First-principles data

Crystal, System, Theory, Remark, "Solution energy per In, taking up bixbyite In2O3 and giving off monoclinic ZrO2 [eV per In]"
"freestanding ZrO2 membrane with (101) faces and 6 cation layers, derived from the tetragonal P42/nmc polymorph", "Miller indices based on a 3.6 × 3.6 × 5.2 Å unit cell, unpassivated, 2 In_Zr + 1 V_O per 45 Å² cell, In in the first subsurface cation layer", one-shot HSE06 on r2SCAN+rVV10 orbitals and geometries, not checked against measurements, 0.200